EuGa2Al2 (space group I4/mmm, tetragonal) | r²SCAN | elongation of the equilibrium shape 1.01 | flatness of the equilibrium shape 1 | share of the equilibrium shape on its main form of face 55 % | mean surface energy of the equilibrium shape 0.86 J/m² | formation energy of a 5 nm particle -0.350 eV per atom | sphericity of the equilibrium shape 0.94
Tm2Pd2Pb (space group P4/mbm, tetragonal) | r²SCAN (remark: 4f levels left out) | calculated band gap 0.00 eV
CuBeBr3 (space group C2/m) | r²SCAN+rVV10 | energy of formation -0.79 eV per atom
Tb2HfN2S2 (space group Cmce, orthorhombic) | r²SCAN | volume 17.6 Å³ per atom